Relaxed structures from a DFT study of an O vacancy near the interface of HfO2 on GaN(0001)

They can include metastable forms and reference structures, such as a clean host or a free molecule. Learned potentials proposed many of the starting structures, and made any amorphous part.

A periodic cell (Ga75H4Hf36N75O72, charge +1, net moment 1 μB), relaxed in r2SCAN:
262
Lattice="11.4785 0 0 -0.4415 11.47 0 0.3635 -0.1144 23.3649" pbc="T T T"
N 6.718 0.444 0.061
N 0.585 1.674 0.109
N 8.91 2.64 0.056
N 5.752 3.443 0.066
N 2.545 4.034 0.143
N 10.937 4.765 0.143
N 10.26 7.897 0.092
N 0.991 10.297 0.093
N 4.858 6.431 0.16
N 1.835 7.069 0.185
N 7.002 8.655 0.2
N 4.151 9.375 0.202
N 3.651 1.028 0.312
N 7.998 5.667 0.269
N 9.331 10.969 0.294
Ga 4.345 4.616 0.747
Ga 0.553 8.473 0.717
Ga 8.824 9.111 0.703
Ga 2.791 10.641 0.749
Ga 8.479 0.882 0.778
Ga 5.385 1.671 0.829
Ga 10.69 2.958 0.786
Ga 7.529 3.823 0.784
Ga 1.227 5.308 0.824
Ga 9.815 6.145 0.841
Ga 5.839 10.104 0.835
Ga 2.246 2.255 0.902
Ga 3.53 7.65 0.942
Ga -0.333 11.453 0.939
Ga 6.63 6.887 0.966
N 8.464 0.79 2.739
N 4.435 4.606 2.734
N 0.508 8.429 2.713
N 8.882 9.166 2.708
N 2.73 10.701 2.74
N 0.066 -0.012 2.842
N 5.374 1.569 2.769
N 2.265 2.286 2.828
N 10.67 3.031 2.768
N 7.566 3.843 2.752
N 1.342 5.35 2.781
N 9.767 6.133 2.788
N 5.822 10.001 2.785
N 6.66 6.884 2.861
N 3.571 7.655 2.852
Ga 6.706 0.301 3.414
Ga 3.61 1.008 3.4
Ga 8.898 2.562 3.404
Ga 5.789 3.358 3.393
Ga 2.686 4.09 3.412
Ga 11.072 4.825 3.418
Ga 8.013 5.613 3.439
Ga 4.884 6.363 3.446
Ga 1.784 7.137 3.418
Ga 10.219 7.927 3.386
Ga 7.133 8.697 3.41
Ga 4.054 9.455 3.413
Ga 0.977 10.18 3.413
Ga 9.313 10.942 3.394
Ga 0.496 1.781 3.455
N 5.805 3.325 5.348
N 6.704 0.257 5.358
N 3.605 1.008 5.351
N 0.498 1.78 5.396
N 8.901 2.545 5.368
N 2.704 4.082 5.37
N 11.089 4.834 5.381
N 8.012 5.61 5.388
N 4.911 6.372 5.388
N 1.811 7.13 5.378
N 10.216 7.904 5.357
N 7.134 8.667 5.367
N 4.049 9.425 5.367
N 0.954 10.181 5.37
N 9.33 10.944 5.353
Ga 11.537 -0.015 5.993
Ga 8.466 0.753 6.003
Ga 5.375 1.527 5.966
Ga 2.277 2.284 5.982
Ga 10.66 3.058 6.034
Ga 7.574 3.819 5.997
Ga 4.476 4.588 5.996
Ga 1.375 5.347 6.016
Ga 9.78 6.123 6.016
Ga 6.68 6.89 6.014
Ga 3.582 7.646 6.007
Ga 0.493 8.402 6.02
Ga 8.893 9.169 6.021
Ga 5.812 9.939 6.001
Ga 2.723 10.693 5.995
N 11.541 -0.009 7.95
N 5.391 1.499 7.907
N 2.287 2.273 7.932
N 4.494 4.578 7.94
N 2.722 10.68 7.944
N 8.474 0.729 7.96
N 10.678 3.055 8.01
N 7.589 3.804 7.951
N 1.385 5.338 7.987
N 9.781 6.111 7.982
N 6.68 6.882 7.977
N 3.584 7.63 7.972
N 0.489 8.388 7.982
N 8.895 9.162 7.983
N 5.81 9.916 7.953
Ga 3.629 1.002 8.533
Ga 5.808 3.278 8.533
Ga 6.699 0.221 8.579
Ga 0.538 1.757 8.596
Ga 8.899 2.509 8.576
Ga 2.736 4.053 8.551
Ga 11.099 4.856 8.645
Ga 8.006 5.601 8.586
Ga 4.912 6.359 8.606
Ga 1.824 7.125 8.614
Ga 7.131 8.665 8.642
Ga 4.051 9.412 8.595
Ga 0.945 10.187 8.561
Ga 9.358 10.933 8.634
Ga 10.197 7.889 8.652
N 6.714 0.194 10.528
N 3.662 0.994 10.46
N 5.816 3.246 10.461
N 2.781 4.029 10.492
N 7.986 5.582 10.538
N 0.944 10.189 10.498
N 0.574 1.761 10.581
N 8.905 2.479 10.551
N 4.89 6.348 10.581
N 1.808 7.11 10.605
N 10.188 7.878 10.619
N 7.124 8.667 10.602
N 4.041 9.407 10.556
N 9.386 10.929 10.603
N 11.114 4.86 10.666
Ga 7.553 3.776 11.034
Ga 2.391 2.254 11.113
Ga 10.68 3.031 11.072
Ga 4.541 4.521 11.143
Ga 1.485 5.269 11.145
Ga 0.474 8.441 11.122
Ga 2.715 10.707 11.072
Ga 11.587 -0.033 11.243
Ga 8.454 0.668 11.155
Ga 5.413 1.482 11.16
Ga 6.679 6.882 11.164
Ga 3.576 7.65 11.202
Ga 9.702 6.117 11.308
Ga 5.781 9.933 11.264
Ga 8.883 9.16 11.354
O 10.601 2.814 12.934
O 7.504 3.638 12.896
H 8.848 9.27 12.908
O 2.525 10.984 12.866
O 5.424 1.232 12.969
O 2.558 2.316 13.005
O 4.857 4.211 12.976
O 2.124 5.245 12.953
O 6.432 6.844 13.019
O 0.639 8.607 12.999
O 0.352 0.05 13.12
O 8.331 0.604 13.091
O 9.214 6.235 13.085
O 3.41 7.841 13.099
O 5.669 9.908 13.132
Hf 0.725 1.908 13.924
Hf 8.817 2.459 13.891
Hf 1.539 7.01 13.884
Hf 3.962 0.77 14.142
Hf 6.506 5.057 14.113
Hf 5.147 7.979 14.208
Hf 1.245 10.161 14.328
Hf 3.398 4.331 14.372
O 11.428 5.933 14.647
Hf 6.898 11.018 14.567
O 4.751 5.997 14.663
O 8.79 4.141 15.032
Hf 9.428 6.177 15.014
O 6.83 8.973 14.973
O 1.521 3.396 15.098
O 1.883 0.809 15.175
O 3.096 10.422 15.179
O 10.45 1.833 15.33
O 4.044 2.447 15.449
O 2.423 5.905 15.418
O 1.443 8.256 15.475
O 5.636 0.291 15.559
O 7.773 1.716 15.551
O 7.427 6.415 15.735
O 6.017 4.063 15.811
O -0.139 10.167 15.782
O 8.54 10.651 15.907
O 4.285 8.317 16.133
O 9.761 7.901 16.236
Hf 0.702 4.865 16.274
Hf 7.9 8.787 16.629
Hf 10.755 0.198 16.664
Hf 6.027 2.142 16.717
O 9.995 5.191 16.803
Hf 9.332 3.1 16.873
Hf 4.221 10.316 16.863
Hf 2.543 2.106 16.95
Hf 2.979 7.054 17.032
O 2.486 4.229 17.23
Hf 0.052 8.593 17.166
O 6.243 9.949 17.206
O 11.383 3.456 17.439
Hf 6.607 5.363 17.431
O 4.623 5.828 17.364
O 0.692 6.515 17.479
O 0.888 1.154 17.622
O 7.514 3.423 17.64
O 3.548 0.416 17.699
O 2.082 8.846 17.878
O 9.781 1.431 18.015
O 10.617 10.207 18.138
O 4.338 2.687 18.174
O 6.152 0.812 18.317
O 8.347 6.107 18.54
Hf 10.356 5.782 18.724
O 8.219 9.345 18.681
Hf 3.726 4.602 18.841
O 4.427 9.846 18.892
O 2.969 6.596 19.099
O 10.643 7.75 19.12
Hf 11.497 2.335 19.172
Hf 6.433 10.447 19.177
O 5.801 4.76 19.271
O 1.899 3.175 19.431
O 10.086 3.909 19.519
Hf 4.369 0.953 19.638
Hf 2.862 8.877 19.741
Hf 9.715 10.434 19.915
Hf 7.957 7.53 19.957
O 11.446 0.566 20.259
O 8.414 0.09 20.37
O 2.459 10.713 20.395
O 6.471 8.846 20.489
O 5.561 2.384 20.727
O 5.798 -0.046 20.757
O 9.788 6.063 20.919
O 1.438 7.942 20.93
O 3.799 4.642 20.979
O 2.864 1.557 21.148
O 1.149 5.254 21.113
O 4.039 7.873 21.083
O 9.113 8.761 21.062
O 7.929 3.407 21.209
Hf 6.088 4.308 21.189
O 6.838 6.37 21.241
O 11.242 9.848 21.176
O 11.463 2.852 21.271
Hf 10.931 7.813 21.312
Hf 7.161 1.271 21.461
Hf 1.942 3.369 21.525
Hf 2.661 6.405 21.512
Hf 1.47 -0.046 21.57
Hf 9.912 4.041 21.605
Hf 5.725 8.008 22.139
H 8.213 5.795 22.649
H 9.766 10.867 22.644
H 3.974 1.027 22.661

A periodic cell (Ga75H4Hf36N75O72), relaxed in r2SCAN:
262
Lattice="11.4785 0 0 -0.4415 11.47 0 0.3635 -0.1144 23.3649" pbc="T T T"
N 6.724 0.44 0.042
N 8.906 2.633 0.001
N 5.757 3.445 0.029
N 0.583 1.658 0.068
N 2.54 4.039 0.102
N 10.914 4.767 0.111
N 4.837 6.433 0.148
N 10.268 7.894 0.076
N 0.982 10.295 0.073
N 1.829 7.065 0.209
N 6.999 8.642 0.176
N 4.141 9.368 0.192
N 3.651 1.024 0.286
N 7.998 5.659 0.258
N 9.33 10.96 0.271
Ga 4.347 4.607 0.739
Ga 0.55 8.474 0.736
Ga 8.822 9.107 0.699
Ga 2.781 10.639 0.748
Ga 8.484 0.878 0.772
Ga 5.388 1.668 0.816
Ga 10.684 2.946 0.761
Ga 7.535 3.813 0.775
Ga 1.212 5.293 0.826
Ga 9.809 6.145 0.844
Ga 5.842 10.103 0.831
Ga 2.238 2.251 0.874
Ga -0.341 11.449 0.933
Ga 6.634 6.876 0.97
Ga 3.519 7.645 0.975
N 8.467 0.781 2.726
N 10.671 3.019 2.742
N 7.569 3.83 2.737
N 4.436 4.593 2.717
N 0.509 8.42 2.715
N 8.882 9.155 2.696
N 2.73 10.691 2.73
N 5.375 1.56 2.752
N 2.267 2.276 2.799
N 1.342 5.335 2.771
N 9.769 6.123 2.78
N 5.821 9.99 2.775
N -0.373 11.448 2.831
N 6.659 6.872 2.858
N 3.572 7.645 2.868
Ga 6.708 0.292 3.411
Ga 3.61 1.001 3.396
Ga 0.5 1.772 3.449
Ga 8.902 2.551 3.402
Ga 5.792 3.345 3.393
Ga 2.689 4.074 3.413
Ga 11.072 4.81 3.42
Ga 8.016 5.598 3.442
Ga 1.781 7.121 3.431
Ga 10.219 7.917 3.392
Ga 7.135 8.686 3.414
Ga 4.055 9.449 3.424
Ga 0.979 10.171 3.419
Ga 9.316 10.931 3.392
Ga 4.887 6.344 3.457
N 3.611 0.991 5.349
N 5.809 3.307 5.347
N 9.34 10.926 5.349
N 6.709 0.24 5.356
N 0.511 1.763 5.39
N 8.909 2.529 5.365
N 2.712 4.06 5.368
N 11.099 4.815 5.378
N 8.02 5.59 5.388
N 4.918 6.347 5.394
N 1.818 7.109 5.385
N 10.225 7.886 5.356
N 7.14 8.648 5.367
N 4.054 9.408 5.374
N 0.963 10.162 5.373
Ga 8.475 0.735 6
Ga 5.38 1.51 5.973
Ga 2.287 2.265 5.997
Ga 10.67 3.039 6.035
Ga 7.578 3.8 6.002
Ga 4.479 4.565 6.012
Ga 1.385 5.324 6.03
Ga 9.79 6.104 6.019
Ga 6.687 6.868 6.022
Ga 3.59 7.623 6.017
Ga 0.501 8.382 6.032
Ga 8.902 9.149 6.022
Ga 5.82 9.92 6.003
Ga 2.729 10.678 6.005
Ga 11.106 11.438 5.995
N 5.399 1.477 7.92
N 11.559 -0.033 7.955
N 8.487 0.706 7.961
N 2.303 2.246 7.955
N 10.693 3.033 8.012
N 7.589 3.783 7.962
N 4.495 4.55 7.961
N 1.404 5.31 8.004
N 9.797 6.088 7.985
N 6.686 6.854 7.988
N 3.599 7.6 7.983
N 0.504 8.363 7.998
N 8.908 9.138 7.984
N 5.821 9.891 7.957
N 2.734 10.657 7.959
Ga 6.711 0.197 8.57
Ga 3.644 0.972 8.558
Ga 0.549 1.733 8.603
Ga 8.912 2.491 8.565
Ga 5.809 3.256 8.557
Ga 2.743 4.025 8.594
Ga 8.026 5.582 8.587
Ga 4.92 6.325 8.629
Ga 1.842 7.096 8.635
Ga 7.146 8.638 8.637
Ga 4.062 9.381 8.597
Ga 0.958 10.161 8.575
Ga 9.377 10.906 8.627
Ga 11.117 4.834 8.66
Ga 10.21 7.864 8.659
N 6.736 0.159 10.525
N 3.691 0.947 10.504
N 8.918 2.46 10.543
N 5.814 3.217 10.5
N 8.019 5.564 10.544
N 0.961 10.157 10.524
N 0.585 1.727 10.601
N 2.788 3.979 10.552
N 4.905 6.301 10.617
N 1.839 7.081 10.638
N 10.201 7.854 10.633
N 7.146 8.633 10.604
N 4.063 9.369 10.562
N 9.414 10.898 10.602
N 11.138 4.841 10.691
Ga 7.568 3.762 11.004
Ga 8.485 0.647 11.11
Ga 2.397 2.197 11.138
Ga 10.694 3.014 11.057
Ga 0.49 8.396 11.125
Ga 2.735 10.652 11.089
Ga 5.453 1.44 11.176
Ga 4.537 4.484 11.225
Ga 1.508 5.244 11.216
Ga 6.699 6.845 11.152
Ga 3.606 7.618 11.236
Ga 5.803 9.892 11.233
Ga 9.733 6.094 11.334
Ga 11.164 11.412 11.258
Ga 8.901 9.136 11.353
O 10.58 2.812 12.929
O 7.496 3.647 12.867
H 8.855 9.267 12.909
O 2.601 10.841 12.919
O 8.375 0.591 13.04
O 5.551 1.125 13.018
O 2.28 5.271 12.997
O 6.463 6.798 13.02
O 0.653 8.58 13.016
O 2.572 2.068 13.057
O 4.842 4.146 13.078
O 9.209 6.23 13.122
O 3.461 7.866 13.145
O 5.705 9.859 13.122
O 0.413 0.053 13.157
Hf 0.683 1.976 13.94
Hf 8.78 2.447 13.852
Hf 1.586 6.975 13.866
Hf 3.976 0.765 14.075
Hf 6.533 5.031 14.114
Hf 5.238 7.985 14.207
Hf 1.189 10.113 14.301
Hf 6.874 11.057 14.46
Hf 3.503 4.36 14.588
O 11.435 5.942 14.695
O 4.789 6.049 14.709
O 1.514 3.568 14.889
O 8.727 4.123 15.022
Hf 9.427 6.13 15.029
O 6.952 8.992 14.999
O 10.337 1.883 15.301
O 2.87 10.67 15.354
O 5.618 0.227 15.54
O 1.371 0.969 15.545
O 7.654 1.709 15.452
O 3.922 2.296 15.533
O 2.435 5.975 15.473
O 1.459 8.262 15.496
O 7.391 6.242 15.713
O 11.248 10.091 15.729
O 5.81 4.002 15.792
O 8.591 10.86 15.812
O 4.279 8.454 16.07
Hf 0.745 4.849 16.284
O 9.725 7.829 16.3
Hf 11.108 0.344 16.64
Hf 8.117 9.169 16.603
Hf 5.962 2.075 16.686
Hf 9.361 3.025 16.829
O 10.043 5.032 16.828
Hf 4.214 10.391 16.888
Hf 3.016 7.178 16.997
Hf 2.471 2.109 17.15
O 2.632 4.233 17.095
Hf 0.043 8.586 17.15
O 11.612 3.191 17.247
O 6.294 9.911 17.235
Hf 6.603 5.253 17.369
O 4.713 5.963 17.381
O 0.59 6.496 17.514
O 7.487 3.365 17.557
O 3.545 0.425 17.809
O 2.032 8.876 17.899
O 1.008 0.965 18.034
O 9.867 1.435 18
O 10.525 10.218 18.04
O 4.342 2.697 18.232
O 6.109 0.738 18.271
O 8.186 6.313 18.462
Hf 10.235 5.913 18.651
O 8.199 9.287 18.736
Hf 3.76 4.672 18.81
O 4.44 9.76 18.868
O 2.957 6.627 19.021
O 10.626 7.836 19.136
Hf 11.48 2.341 19.203
Hf 6.425 10.407 19.206
O 1.904 3.244 19.341
O 5.814 4.75 19.257
O 10.157 4.016 19.404
Hf 4.379 0.969 19.686
Hf 2.848 8.887 19.757
Hf 9.742 10.441 19.886
Hf 8.015 7.552 20.108
O 8.41 0.071 20.336
O 11.333 0.613 20.384
O 6.47 8.787 20.498
O 2.527 10.719 20.462
O 5.604 2.371 20.731
O 5.818 -0.059 20.761
O 3.795 4.655 20.938
O 9.725 6.136 20.855
O 4.052 7.847 21.044
O 1.476 7.93 20.964
O 2.834 1.59 21.09
O 1.162 5.299 21.132
O 9.157 8.826 21.135
O 11.332 9.838 21.052
O 11.482 2.927 21.236
O 7.971 3.441 21.158
Hf 6.119 4.304 21.192
O 6.851 6.338 21.271
Hf 10.979 7.832 21.321
Hf 7.2 1.264 21.462
Hf 1.981 3.422 21.481
Hf 1.466 -0.028 21.577
Hf 9.937 4.088 21.591
Hf 2.691 6.416 21.579
Hf 5.687 8.003 22.188
H 3.991 1.009 22.636
H 8.191 5.786 22.641
H 9.747 10.876 22.62

A periodic cell (Ga75H4Hf36N75O72), relaxed in r2SCAN:
262
Lattice="11.4785 0 0 -0.4415 11.47 0 0.3635 -0.1144 23.3649" pbc="T T T"
N 6.722 0.417 0.066
N 8.947 2.604 0.075
N 5.772 3.389 0.072
N 2.56 3.979 0.102
N 10.974 4.728 0.137
N 4.888 6.38 0.115
N 1.835 7.026 0.132
N 10.25 7.872 0.092
N 0.995 10.254 0.101
N 0.571 1.594 0.165
N 6.999 8.63 0.195
N 4.164 9.345 0.201
N 8.009 5.637 0.264
N 9.33 10.927 0.313
N 3.667 0.981 0.351
Ga 4.363 4.572 0.72
Ga 0.557 8.43 0.696
Ga 8.815 9.077 0.712
Ga 8.484 0.847 0.776
Ga 10.73 2.915 0.807
Ga 7.546 3.789 0.776
Ga 1.257 5.265 0.793
Ga 9.833 6.108 0.822
Ga 5.837 10.072 0.828
Ga 2.799 10.596 0.753
Ga 5.395 1.63 0.851
Ga 2.245 2.205 0.887
Ga 6.629 6.857 0.942
Ga 3.553 7.611 0.88
Ga -0.336 11.39 0.974
N 8.468 0.764 2.744
N 7.574 3.817 2.749
N 4.44 4.576 2.718
N 0.512 8.395 2.702
N 8.881 9.138 2.716
N 5.38 1.543 2.788
N 2.267 2.26 2.824
N 10.677 3.005 2.781
N 1.355 5.32 2.758
N 9.776 6.104 2.777
N 6.663 6.857 2.846
N 3.576 7.623 2.812
N 5.826 9.977 2.788
N 2.729 10.67 2.75
N -0.376 11.418 2.873
Ga 6.711 0.274 3.419
Ga 3.61 0.981 3.398
Ga 8.902 2.537 3.404
Ga 5.795 3.336 3.389
Ga 2.693 4.061 3.401
Ga 11.083 4.803 3.409
Ga 8.019 5.59 3.427
Ga 4.885 6.337 3.426
Ga 1.795 7.108 3.396
Ga 10.223 7.898 3.378
Ga 7.13 8.669 3.407
Ga 4.057 9.421 3.398
Ga 0.981 10.143 3.419
Ga 9.309 10.914 3.405
Ga 0.503 1.75 3.458
N 5.804 3.312 5.347
N 6.702 0.241 5.365
N 3.602 0.993 5.353
N 0.497 1.764 5.4
N 8.9 2.53 5.371
N 2.704 4.067 5.362
N 11.09 4.82 5.375
N 8.012 5.596 5.38
N 4.909 6.357 5.373
N 1.812 7.114 5.363
N 10.215 7.889 5.353
N 7.131 8.651 5.366
N 4.047 9.407 5.359
N 0.952 10.162 5.377
N 9.325 10.929 5.363
Ga 8.462 0.74 6.012
Ga 5.372 1.514 5.967
Ga 2.276 2.271 5.982
Ga 10.659 3.045 6.033
Ga 7.574 3.807 5.995
Ga 4.474 4.575 5.99
Ga 1.375 5.334 6.01
Ga 9.78 6.109 6.012
Ga 6.678 6.874 6.008
Ga 3.58 7.631 5.999
Ga 0.493 8.384 6.018
Ga 8.891 9.153 6.023
Ga 5.808 9.924 6
Ga 2.722 10.678 5.993
Ga 11.093 11.439 5.997
N 5.383 1.497 7.909
N 2.278 2.273 7.93
N 7.584 3.802 7.949
N 4.487 4.576 7.935
N 2.715 10.68 7.943
N 11.534 -0.012 7.954
N 8.466 0.727 7.968
N 10.669 3.051 8.009
N 1.379 5.335 7.981
N 9.775 6.106 7.979
N 6.674 6.878 7.971
N 3.577 7.628 7.964
N 0.484 8.386 7.98
N 8.89 9.16 7.984
N 5.802 9.915 7.952
Ga 3.618 1.004 8.538
Ga 5.803 3.277 8.534
Ga 6.69 0.22 8.589
Ga 0.531 1.756 8.601
Ga 8.891 2.507 8.587
Ga 2.729 4.052 8.553
Ga 11.093 4.851 8.645
Ga 8 5.599 8.587
Ga 4.905 6.358 8.6
Ga 1.816 7.123 8.612
Ga 7.124 8.665 8.641
Ga 4.042 9.413 8.595
Ga 0.939 10.187 8.567
Ga 9.351 10.932 8.645
Ga 10.192 7.886 8.652
N 6.697 0.206 10.537
N 3.641 1.011 10.462
N 5.809 3.258 10.46
N 2.768 4.042 10.492
N 7.976 5.591 10.538
N 0.932 10.203 10.504
N 0.562 1.772 10.58
N 8.891 2.486 10.56
N 4.879 6.36 10.571
N 1.794 7.12 10.598
N 10.18 7.885 10.615
N 7.113 8.68 10.597
N 4.026 9.42 10.552
N 9.374 10.939 10.612
N 11.102 4.864 10.663
Ga 7.543 3.786 11.05
Ga 2.371 2.271 11.135
Ga 10.669 3.035 11.088
Ga 4.531 4.533 11.137
Ga 1.47 5.28 11.148
Ga 0.463 8.454 11.126
Ga 2.705 10.723 11.088
Ga 8.437 0.674 11.181
Ga 5.393 1.497 11.164
Ga 6.667 6.896 11.159
Ga 3.563 7.66 11.193
Ga 11.576 -0.015 11.261
Ga 9.695 6.124 11.309
Ga 5.766 9.944 11.276
Ga 8.873 9.165 11.356
O 10.588 2.825 12.945
O 7.498 3.671 12.913
H 8.848 9.261 12.907
O 2.505 11.036 12.87
O 5.36 1.296 12.967
O 2.511 2.398 13.027
O 4.839 4.242 12.966
O 2.082 5.268 12.957
O 6.417 6.888 13.005
O 0.623 8.637 12.998
O 0.329 0.096 13.133
O 8.304 0.624 13.109
O 9.226 6.245 13.084
O 3.385 7.864 13.081
O 5.625 9.925 13.13
Hf 8.8 2.482 13.913
Hf 1.537 7.053 13.888
Hf 0.704 1.944 13.988
Hf 6.482 5.103 14.115
Hf 3.931 0.825 14.18
Hf 5.134 8.038 14.187
Hf 1.23 10.208 14.339
Hf 3.376 4.355 14.358
O 4.73 6.031 14.644
Hf 6.906 11.056 14.647
O 11.435 5.976 14.673
Hf 9.438 6.201 15.02
O 6.817 8.994 14.955
O 8.827 4.161 15.055
O 1.889 0.82 15.154
O 1.503 3.416 15.203
O 3.084 10.447 15.175
O 10.446 1.875 15.369
O 2.423 5.933 15.423
O 7.76 1.725 15.541
O 4.004 2.533 15.471
O 1.434 8.287 15.477
O 5.593 0.365 15.561
O 7.441 6.476 15.703
O 6.052 4.119 15.802
O 11.324 10.185 15.792
O 8.524 10.706 15.892
O 4.28 8.37 16.11
O 9.72 7.944 16.224
Hf 0.708 4.947 16.321
Hf 10.667 0.17 16.665
Hf 6.012 2.221 16.715
Hf 7.792 8.673 16.653
O 9.995 5.246 16.834
Hf 9.351 3.142 16.906
Hf 4.195 10.38 16.862
Hf 2.987 7.115 17.022
Hf 2.514 2.205 17.058
O 6.225 10.028 17.146
Hf 0.006 8.605 17.167
O 2.467 4.37 17.344
O 4.69 5.91 17.354
O 0.828 1.203 17.54
Hf 6.696 5.461 17.46
O 0.712 6.588 17.52
O 7.537 3.429 17.622
O 11.399 3.611 17.608
O 3.534 0.502 17.711
O 2.066 8.892 17.866
O 9.784 1.446 18.034
O 4.426 2.803 18.128
O 10.645 10.211 18.179
O 6.119 0.855 18.31
O 8.218 9.487 18.628
O 8.413 5.84 18.745
Hf 3.848 4.721 18.806
Hf 10.419 5.632 18.838
O 4.411 9.845 18.862
O 3.056 6.703 19.088
O 10.431 7.657 19.124
Hf 6.401 10.505 19.139
Hf 11.509 2.257 19.182
O 2.086 2.754 19.308
O 5.879 4.828 19.265
Hf 4.34 1.084 19.627
O 10.055 3.742 19.613
Hf 7.954 7.574 19.711
Hf 2.848 8.919 19.727
Hf 9.655 10.454 19.933
O 11.392 0.561 20.313
O 8.368 0.13 20.388
O 6.449 8.876 20.414
O 2.365 10.727 20.358
O 5.736 0.014 20.732
O 5.56 2.464 20.692
O 1.328 5.129 20.756
O 3.888 4.679 20.949
O 1.355 7.892 20.852
O 10.034 5.908 21.044
O 9.052 8.773 21.016
O 4.003 7.917 21.124
Hf 6.155 4.377 21.183
O 6.895 6.426 21.174
O 11.199 9.855 21.213
O 2.954 1.495 21.302
O 11.643 2.852 21.279
O 7.935 3.396 21.26
Hf 10.844 7.83 21.301
Hf 2.113 3.342 21.422
Hf 2.638 6.426 21.423
Hf 7.111 1.299 21.47
Hf 1.439 -0.054 21.607
Hf 9.977 3.935 21.657
Hf 5.791 7.995 22.047
H 8.263 5.763 22.638
H 3.981 0.972 22.698
H 9.787 10.816 22.665
